DFT results

Sr-doped monoclinic ZrO2 (P21/c) with 3.12% of cation sites doped, charge-compensating O vacancies on 1.56% of O sites and uncompensated O vacancies on a further 3.12%, relaxed lattice parameters and positions (zero stress), one Zr31SrO61 SQS, no configurational averaging
functional: r2SCAN+rVV10
remark: not checked against measurements
Hill-averaged bulk modulus: 149 GPa
GH: 86 GPa

Hf0.5Zr0.5O2 in the polar orthorhombic (Pca2₁) phase with anion-site C (3.12%) and compensating vacancies on 3.12% of the O sites, relaxed lattice parameters and positions (zero stress), one Hf16Zr16C2O60 SQS, no configurational averaging
functional: LDA
remark: not checked against measurements
Hill-averaged bulk modulus: 232 GPa
GH: 101 GPa

monoclinic (P21/c) HfO2 with Al on 6.25% of cation sites and H on 3.12% of anion sites, relaxed lattice parameters and positions (zero stress), one Hf30Al2O62H2 SQS, no configurational averaging
functional: r2SCAN+rVV10
remark: not checked against measurements
Hill-averaged bulk modulus: 203 GPa
GH: 98 GPa

tetragonal (P42/nmc) Hf0.25Zr0.75O2 with Gd on 6.25% of the cation sites and compensating vacancies on 1.56% of the O sites, stress-free, one quasi-random Zr23Hf7Gd2O63 cell
functional: r2SCAN+rVV10
remark: not checked against measurements
Hill-averaged bulk modulus: 177 GPa
GH: 62 GPa